TaW4 (space group P-1) by optB86b-vdW -> density of states within about 0.4 eV of the Fermi level 0.404 states/eV per atom